Simulation summary

In2Al2P3As [Cmm2, #35], Cd_Al center, 1/8 substitution / r²SCAN / lattice constant a: 8.129 Å / lattice constant b: 8.157 Å / lattice constant c: 5.760 Å / mean distance from the doped site to its 4 nearest neighbours: 2.570 Å / change in volume per atom: 1.302 %
AgAl4 [I4/mmm, #139], Cd_Ag center, 1/5 substitution / r²SCAN / lattice constant a: 2.863 Å / lattice constant c: 19.99 Å / mean distance from the doped site to its 12 nearest neighbours: 2.894 Å / change in volume per atom: 1.431 %
Ge9Si5 [Cm, #8], P_Ge center (site 2 of 9), 1/27 substitution / r²SCAN / lattice constant a: 6.840 Å / lattice constant b: 3.941 Å / lattice constant c: 22.61 Å / mean distance from the doped site to its 4 nearest neighbours: 2.396 Å / change in volume per atom: -0.315 %
RuFeCoGa [F-43m, #216] / r²SCAN / lattice constant a: 5.845 Å
Li2MnF5 [C2/c, #15], Pt_Mn center, 1/4 substitution / PBEsol / lattice constant a: 10.03 Å / lattice constant b: 4.992 Å / lattice constant c: 7.470 Å / mean distance from the doped site to its 4 nearest neighbours: 1.976 Å / change in volume per atom: 2.026 %
CdI2-type SiS2 [P-3m1, #164] / r²SCAN+D3(BJ) / lattice constant a: 3.275 Å / lattice constant c: 5.850 Å
ordered Sn0.5Ge0.25Si0.25 [P21/m, #11] / HSE06 / lattice constant a: 7.415 Å / lattice constant b: 4.289 Å / lattice constant c: 7.417 Å / density: 5.047 g/cm³ / mean distance to the nearest neighbour: 2.504 Å / β of the conventional cell: 109.4 °
MoRh2Co [Amm2, #38] / r²SCAN / lattice constant a: 4.286 Å / lattice constant b: 5.371 Å / lattice constant c: 9.299 Å / density: 11.19 g/cm³ / mean distance to the nearest neighbour: 2.615 Å / mean distance from Co to its 12 nearest neighbours: 2.658 Å